DFT results

compound, symmetry, case, functional, remark, principal ²⁹Si hyperfine value (smallest in size) [MHz], principal ²⁹Si hyperfine value (middle in size) [MHz], principal ²⁹Si hyperfine value (largest in size) [MHz]
diamond cubic Si, Fd-3m, "Co on Si's site, charge -1, spin 1, about Cs symmetry, nucleus: Si with 1 Co at 2.31 Å and 3 Si at 2.34 to 2.35 Å, 2.31 Å from the atom with the most spin", hybrid DFT (HSE06), the isotropic part lacks core polarization, -8.80, -9.53, -16.1
3C-carborundum, -, "(V_C + H_i) complex, 3C polytype, charge 0, spin 1/2, about C2v symmetry, nucleus: Si with 3 C at 1.88 to 1.97 Å, 3.18 Å from the atom with the most spin, mean of 2 alike", hybrid DFT (HSE06), the isotropic part lacks core polarization, 7.35, 8.12, 11.2
quartz (silicon dioxide), "P3221, #154", "Sn_Si, charge -1, spin 1/2, about C1 symmetry, nucleus: Si with 4 O at 1.57 to 1.63 Å, 3.37 Å from the atom with the most spin", hybrid DFT (HSE06), "a lower, rearranged state exists; the isotropic part lacks core polarization", -14.7, -14.8, -17.3
beta-Si3N4, P63/m, "C on Si's site, charge +1, spin 1/2, about Cs symmetry, nucleus: Si with 4 N at 1.73 to 1.75 Å, 3.34 Å from the atom with the most spin, mean of 2 alike", hybrid DFT (HSE06), the isotropic part lacks core polarization, 1.52, 3.04, 3.12